We ran HSE06 on LiAsF6 in R-3 and found that its theoretical electronic band gap is 7.6 eV.

When ordered Ge0.5Si2.5N4 in Pm is calculated with PBE0, the theoretical electronic band gap is 6.2 eV.

When WPH in P-6m2 (in the unit cell of WPF) is calculated with rev-vdW-DF2, the theoretical electronic band gap is 0.0 eV.

We ran r2SCAN on Nb and found that its theoretical electronic band gap is 0.0 eV. In the lab, Nb (Im-3m) shows a band gap of 0 eV (a metal, no gap).

We ran GW (G0W0 from PBE) on antifluorite Li2Se and found that its theoretical electronic band gap is 4.5 eV.

When Ti6BSi2 in P-62m (+2% biaxial strain parallel to (0001)) is calculated with r2SCAN, the theoretical electronic band gap is 0.0 eV.

When Nb2WHfO8 in C2/m (in the unit cell of Nb2WVO8) is calculated with HSE06, the theoretical electronic band gap is 0.0 eV.

We ran PBE0@PBE on ordered InTe0.5Se0.5 in Cm and found that its theoretical electronic band gap is 1.4 eV.